Calculated properties

Crystal	Case	Theory	Remark	Result
polar orthorhombic (Pca21) HfO2 with uncompensated vacancies on 3.12% of the O sites	(001) film at 0% biaxial strain, Hf32O62 cell	r²SCAN	not checked against measurements	cell length a 5.245 Å; unit-cell parameter b 5.028 Å; unit-cell edge c 5.042 Å
wurtzite BeO with Zn on 41.7% of the cation sites	stress-free, one quasi-random Be28Zn20O48 cell	LDA	not checked against measurements	cell length a 2.883 Å; unit-cell edge c 4.682 Å
wurtzite AlN with La on 33.3% of the cation sites	(0001) film at -3% biaxial strain, one quasi-random Al32La16N48 cell	LDA	not checked against measurements	cell length a 3.247 Å; unit-cell edge c 5.490 Å
polar orthorhombic (Pca21) ZrO2 with Ce on 12.5% of the cation sites, with the dopants filling adjacent cation planes in turn, normal to the polar phase's b axis	stress-free, Zr28Ce4O64 cell	HSE	not checked against measurements	cell length a 5.301 Å; unit-cell parameter b 5.108 Å; unit-cell edge c 5.138 Å
wurtzite AlN co-doped with Ca (8.33% of cation sites) and V (4.17% of cation sites)	cell and ions relaxed to zero stress, single Al42Ca4V2N48 SQS cell	r2SCAN+rVV10	not checked against measurements	cell length a 3.165 Å; unit-cell edge c 5.021 Å
Te-doped polar orthorhombic HfO2 (Pca2₁) with Te on 6.25% of cation sites	cell and ions relaxed to zero stress, single Hf30Te2O64 SQS cell	r2SCAN+rVV10	not checked against measurements	cell length a 5.256 Å; unit-cell parameter b 5.036 Å; unit-cell edge c 5.055 Å
polar Pca2₁ ZrO2 containing Gd on 12.5% of cation sites together with compensating O-site vacancies on 3.12% of O sites	cell and ions relaxed to zero stress, single Zr28Gd4O62 SQS cell	HSE	not checked against measurements; a more distorted form of the stress-free polar phase is lower	cell length a 5.294 Å; unit-cell parameter b 5.108 Å; unit-cell edge c 5.164 Å
KNbO3 crystallized in a perovskite lattice	space group R3m, zero stress, pseudocubic axes with a ≤ b ≤ c	LDA	this method missed its lab check; one mode may be slightly unstable	a-axis length 3.964 Å; b lattice parameter 3.964 Å; cell parameter along the c axis 3.965 Å; volume per f.u. 62.29 Å3